Computed values

monoclinic GaIn3Sb4 (Cm)
functional: DFT (PBE)
remark: without LO-TO splitting
ω_max(Γ): 192 1/cm

tetragonal CsO2 (I4/mmm), neutral cesium vacancy defect, under -2% of biaxial strain in the (001) plane, 24-atom cell, Cs-rich
functional: AM05
remark: doubtful: it includes the strain energy of another functional's geometry
energy of formation: 3.1 eV